* alpha-Al2O3 (space group R-3c), F on O's site next to La on Al's site, charge +1, atom: F with 3 Al at 1.92 to 2.17 Å and 1 La at 2.57 Å, part of the defect: HSE06 ΔSCF on r2SCAN geometries (remark: such values missed their lab check, which had only other elements) F 1s BE shift referenced to the fluorine-on-oxygen defect with charge +1 -0.42 eV
* surface reaction CH₂CNHCH_ads → CH₂CNHC_ads + H_ads on single-crystal Ni(111): optB88-vdW//rev-vdW-DF2 (remark: not checked against measurements) surface reaction energy ΔE, each adsorbate in its own cell 0.12 eV
* amorphous InGaO_x (In/Ga = 2/1), O atom (bonded to 2 In and 1 Ga at 1.86 to 2.07 Å), no defects, quench #3: r2SCAN with semicore states (remark: such values missed their lab check; a learned potential made the glass) C_Q(¹⁷O) 5.23 MHz
* Al₅Y₃O₁₂ garnet, Ba atom occupying an Y lattice site: r2SCAN number of unpaired electrons per defect of charge 0 1, number of unpaired electrons per defect of charge -1 0.0
* CH₃CH₂I(ads) → CH₃CHI(ads) + H(ads) on Ir(111) at a F precoverage of 11.6 nm⁻², surface cell area 1.03 nm²: rev-vdW-DF2 (remark: not checked against measurements) surface reaction energy ΔE, each adsorbate in its own cell -0.11 eV
* N_O defect near the interface between amorphous SiO₂ and the amorphous InGaZnO₄ beneath it, 1.3 Å deep in a-InGaZnO₄, measured from interface 1: HSE06 (remark: one site in one model; the glass itself may hold the carrier; includes a wider rearrangement of the stack; a lower state of another sort isn't counted; an unsure charge correction; its depth differs with its charge; this method missed its lab check) defect level (+7/+5) above EV of a-InGaZnO₄ 0.68 eV, defect level (+5/+3) above EV of a-InGaZnO₄ 1.85 eV
* pristine Ru(0001), band of the C-H stretch of CH2 bonded to C and two Ru (the lower in wavenumber of 2 such; 2 modes per cell) at the reacting site after the step Et* → CH2=CH2* + H* (earlier: Et is adsorbed alone), cell area 1.0 nm²: r2SCAN+rVV10 (remark: the product may have lower forms) average interatomic distance in the bonds that stretch 1.143 Å, Cartesian force constant of the bonded pair projected onto the bond axis 19.4 eV/Å²
* α-cristobalite SiO₂(101) slab terminated by 4.9 single Si–OH groups per nm² of surface, etch step (*O)SiF3 + HCl(g) + NH3(g) → *OH + NH3(g) + SiClF3(g) (HCl breaking the last Si-O back bond, with NH3 as the proton's relay; once the site has reacted with 2 HF), 1.63 nm² surface cell: HSE06-D3(BJ)//r2SCAN+rVV10 with a ωB97M-V cluster correction (remark: r2SCAN+rVV10 missed its lab check on barriers; a higher saddle may lie on the way; a proton is already shared or passed in the adsorbed state; the saddle covers only a later part of the step) intrinsic activation barrier (referenced to the adsorbed reactants) 1.56 eV
* Co adatom on Re(0001): transition-state theory on r2SCAN+rVV10 (remark: this method missed its lab check on barriers) rate constant k_hop(25 °C) per path, easiest direction 1e+09 s⁻¹, rate constant k_hop(100 °C) per path, easiest direction 5.1e+09 s⁻¹, rate constant k_hop(250 °C) per path, easiest direction 3.2e+10 s⁻¹, rate constant k_hop(400 °C) per path, easiest direction 8.7e+10 s⁻¹
* Si-H/NH-terminated β-Si₃N₄(0001) at 6.0 and 6.0 nm⁻² respectively, etch step (*N)2(*NH)SiH + HF(g) + HF(g) → (*N)2(*NH)SiF + HF(g) + H2(g) (HF replacing H, with a second HF as the proton's relay), 1.50 nm² surface cell: HSE06-D3(BJ)//r2SCAN+rVV10 with a CCSD(T) cluster correction (remark: not checked against measurements) energy of co-adsorption of both molecules prior to reaction (exothermic negative) -0.80 eV, E_rxn (non-interacting products minus non-interacting reactants) -1.52 eV, energy of the adsorbed products relative to the separated reactants -1.92 eV, E(both gaseous products desorbed) − E(both adsorbed) 0.40 eV
* otherwise H-covered Si(110), band of the bend of SiH bonded to Ge and two Si (2 modes per cell) beside the reacting site before the step SiH4(g) → SiH3* + H* (at two bonded surface atoms (bare Ge and bare Ge)), 1.3 nm² cell: rev-vdW-DF2 intensity-weighted average harmonic wavenumber 595 cm-1
* NbP (space group I4₁md), isolated 1.09 nm thick (112) slab, 10 atomic planes, different top and bottom terminations (top: Nb), ordered array of 3.4 Cl adatoms per nm² on the upper surface: PBEsol on rescaled r2SCAN geometries (remark: functionals differ widely on its moments) electronic density of states D(EF) per atom of the conducting material 0.487 states/(eV atom)
* ordered AlSb₀.₁₂₅As₀.₈₇₅ (space group F-43m), Mg atom occupying an Al lattice site, ordered alloy, 16e site, first shell of 3 As and 1 Sb atoms, mean neighbour distance 2.49 Å: r2SCAN number of unpaired electrons per defect of charge 0 1, number of unpaired electrons per defect of charge -1 0.0
* bare wurtzite ZnO(10-10), ordered monolayer of the alcohol C18H38O (R-OH → RO* + H*, R = octadecyl, H* on a surface anion), 4.47 molecules per nm², 3 per cell: BEEF-vdW on rev-vdW-DF2 geometries (remark: this kind of calculation missed its lab check; such changes were mostly too negative; protons moved, so the layer isn't quite the equation's product) surface-dipole contribution to the work function change on coating (vacuum-level step, no band bending) -0.89 eV
* layered hexagonal (held flat) AlN with C on 4.17% of the anion sites and O on 4.17% of the anion sites, no external stress, supercell composition Al₄₈C₂N₄₄O₂: r2SCAN+rVV10 mean atomic charge of Al from Bader analysis 2.53 e, mean atomic charge of N from Bader analysis -2.53 e, mean atomic charge of O from Bader analysis -1.81 e, mean atomic charge of C from Bader analysis -3.17 e
* reactant complex of the gas-phase protolysis TaH3Cp2 + CH3SH → TaH3(CH3S)Cp + CpH, singlet state: r2SCAN-D4//ωB97X-D3(BJ) (remark: not checked against measurements) relative enthalpy ΔH at 298 K (isolated reactants taken as zero) -14.6 kJ mol⁻¹
* CH₂NH₂* → CHNH₂* + H* on the Al-terminated NiAl(100) surface: harmonic transition-state theory on r2SCAN+rVV10//rev-vdW-DF2 (remark: the same calculation in rev-vdW-DF2 missed its lab check on barriers) log10(k1/s⁻¹), forward step, T = 200 °C -2.5, log10(k1/s⁻¹), forward step, T = 300 °C 0.4, log10(k1/s⁻¹), forward step, T = 400 °C 2.4, log10 of the site-normalized backward rate constant in s⁻¹ at unit coverages, 300 °C 1.7
* gaseous VCpF⁺, triplet, cation of: (cyclopentadienyl)fluorovanadium: ωB97X-D3(BJ) central atom–ligand distance d(V–C) 2.219 Å, interatomic distance d(V-F) 1.711 Å, Cp(centroid)–V–F angle 180 degrees
* gas-phase proton-transfer reaction SiF₂(CH₃)₂ + HF → SiF₃CH₃ + CH₄: transition-state theory with Eckart tunneling on r2SCAN-D4//ωB97X-D3(BJ) (remark: the same calculation in ωB97M-V missed its lab check on rates) log10 k_HPL at 100 °C (k in cm³/molecule/s) -29.5, log10 k_HPL at 200 °C (k in cm³/molecule/s) -26.1, log10 k_HPL at 300 °C (k in cm³/molecule/s) -23.8, log10 k_HPL at 400 °C (k in cm³/molecule/s) -22.2
* ZrO₂, polar orthorhombic Pca21 structure, O sublattice 3.12% vacant with no charge compensation, (001)-oriented film under 0% in-plane biaxial strain, Zr₃₂O₆₂ cell, homogeneous switching through the tetragonal structure: PBEsol (remark: the same calculation in r2SCAN+rVV10 missed its lab check; real films switch at far lower fields) intrinsic coercive field from the maximum slope of the switching path, forward 11.3 MV/cm, backward intrinsic coercive field (maximum-slope estimate from the switching path) 11.3 MV/cm
* reaction 2 MoH2Cp2(g) + 15/16 (CH3)2NNH2(g) → Mo2N(s) + 67/16 CpH(g) + 15/16 CH4(g) + 7/8 NH3(g): RPBE//rev-vdW-DF2 (remark: this method missed its lab check, putting depositions too far uphill) ΔE_elec of reaction -2.32 eV, reaction free energy ΔG(T = 200 °C, pi = 1 bar for each gas) -4.76 eV, reaction free energy ΔG(T = 300 °C, pi = 1 bar for each gas) -5.27 eV, reaction free energy ΔG(T = 400 °C, pi = 1 bar for each gas) -5.77 eV
* monolayer SiGeS₂ in the SnS structure, Si and S on top, Ge and S at the bottom, coherent polarization switching at fixed lattice, s = path length over all atoms: r2SCAN+rVV10 (remark: not checked against measurements; the gap closes away from the polar form, so it's sensitive to the k-mesh) energy at reaction coordinate s = 1.77 Å with respect to the initial structure 914.3 meV per 4-atom cell, energy at reaction coordinate s = 2.27 Å with respect to the initial structure 336.4 meV per 4-atom cell, energy at reaction coordinate s = 2.65 Å with respect to the initial structure 0.0 meV per 4-atom cell
* amorphous InZnO_x (In/Zn = 1/3), O atom (bonded to 1 In and 3 Zn; 3.00 Å from the defect) at an O vacancy with one H 3.4 Å away (charge -1; as H on metal; the missing O was bonded to 4 Zn; the metals nearest to the vacant site are In at 1.8 Å, Zn at 1.9 Å, Zn at 1.9 Å, Zn at 2.7 Å and Zn at 3.1 Å): r2SCAN (remark: such values missed their lab check; a learned potential made the glass; it may ionize in a larger cell; metals trap two of the electrons, and in HSE06 such forms are almost never as stable as charge +1) C_Q(¹⁷O) 2.13 MHz, ηQ 0.60
* aqueous Si–Si hydrolysis of the silicon model cluster Si(OH)₃–SiH(SiH₃)₂, extra explicit H2O: 3, medium: pure water, path: associative, not the lowest found: r2SCAN-D4/SMD//B3LYP-D4 (remark: this method missed its lab check) Δ‡G at 25 °C (greatest increase from the reactants or any preceding local minimum) 80.1 kJ mol⁻¹
* zincblende ZnS (space group F-43m), Cl atom occupying a S lattice site, charge +1, atom: Zn with 3 S at 2.28 to 2.29 Å and 1 Cl at 2.57 Å, 2.6 Å from the defect: HSE06 ΔSCF on r2SCAN geometries (remark: such values missed their lab check, which had only other elements) change in zinc 2p binding energy from its perfect-crystal value 0.81 eV
* ferroelectric t-PbZr₀.₅Ti₀.₅O₃(001) (space group P4mm) between O-terminated IrO₂(101) electrodes in short circuit, 11 cation planes thick, ending in PbO, ordered alloy, rutile IrO2 strained to fit the film, single domain: r2SCAN+rVV10 (remark: the same calculation in HSE06 missed its lab check; the electrode is strained by up to 5.9%; an interface reacted) Schottky barrier for electrons ΦBn (P away from the contact) 1.75 eV, electron barrier Φe at the interface with positive bound polarization charge 1.28 eV, p-type Schottky barrier with polarisation pointing away from the interface 1.06 eV, Schottky barrier for holes ΦBp (P toward the contact) 1.53 eV
* H-terminated Ge(001)-(2×1) except at the reaction site, reaction CH3* + H* → CH4(g) (recombinative desorption) at neighbouring atoms of two dimers in one row (Ge-CH3 and Ge-H), 2.56 nm² surface cell: HSE06-D3(BJ)//r2SCAN+rVV10 (remark: r2SCAN+rVV10 missed its lab check on barriers) barrier height 2.64 eV, reverse barrier from the adsorbed products 1.51 eV
* vacancy-compensated Gd-doped ZrO₂ (monoclinic, P21/c) with 12.5% Gd on cation sites and 3.12% vacancies on O sites, εxx = εyy = +2% referred to the polar phase's (001) plane, this phase's own lowest-energy orientation, one SQS realization, Zr₂₈Gd₄O₆₂: PBEsol (remark: not checked against measurements) shortest pseudocubic lattice parameter 5.185 Å, intermediate edge length of the pseudocubic cell 5.201 Å, length of the longest pseudocubic cell edge 5.384 Å
* rutile TiO₂ (space group P4₂/mnm), Ru atom occupying a Ti lattice site, 0 charge state, total spin 1, close to D2h: HSE06 integrated spin density summed over all O sites 0.45 electrons, integrated spin density summed over all Ru sites 1.51 electrons, integrated spin density summed over all Ti sites 0.03 electrons
* bare Rh(111) surface, Ti atom (in Cl2Ti; bonded to 2 Cl, and to 4 Rh of the surface) of the adsorbed product of the step TiCl3* → TiCl2* + Cl* (earlier: TiCl4 dissociates at its bond to Cl), 1.01 nm⁻² coverage: RPBE ΔSCF on r2SCAN+rVV10 geometries (remark: not checked against measurements; the product may have lower forms; less sure for a transition metal in a compound) EB(Ti 2p3/2) + Φ(adsorbate-free surface) − EB(Ti 2p3/2 of Ti bonded to 4 Cl in gas-phase TiCl₄) -5.13 eV
* K atom occupying an Zr site in amorphous Zr₄₁Si₁₁N₄₈, mean across local environments, one per site: RPBE on r2SCAN geometries (remark: not checked against measurements; a learned potential made the glass; only 2 sites gave a value; sites were chosen for an easy hop of the host's atom) binding energy of the solute–V_Zr pair at neighbouring sites (positive = bound) 0.00 eV, barrier to jump into a neighbouring Zr vacancy 0.59 eV, vacancy-hop activation energy relative to Zr self-diffusion (migration barrier difference minus binding energy) -1.56 eV
* borosilicate glass (BSG) with 4 B atoms per 15 Si atoms (Si₃₀B₈O₇₂ cell), one NH3 molecule: transition-state theory on rev-vdW-DF2 on r2SCAN+rVV10 geometries (remark: not checked against measurements; the glass is a bond-switching model; uncertain by an order of magnitude or more; a real film may be far more permeable; in some cells a lower path may be missing) 5-cell median of log₁₀ permeability at 200 °C in the dilute limit, with permeability in mol·m/(m²·s·Pa) -23.7, 5-cell median of log₁₀ permeability at 400 °C in the dilute limit, with permeability in mol·m/(m²·s·Pa) -21.2, 5-cell median of log₁₀ permeability at 900 °C in the dilute limit, with permeability in mol·m/(m²·s·Pa) -18.6